Simulation summary

Formula  System  Method  Remark  Mean length of the stretching bonds [Å]
α-cristobalite SiO2(101) with 4.9 single silanols per nm²  band of the O-H stretch of weakly hydrogen-bonded OH bonded to In and Si (one mode per cell) at the reacting site after the step O-SiMe3* + InMe3 → O-InMe2* + SiMe4 (earlier: SiMe3(NMe2) binds at O-H and loses NMe2 as HNMe2), 1.6 nm² cell  DFT (PBEsol)  another conformer than in r2SCAN+rVV10; the product may have lower forms  0.991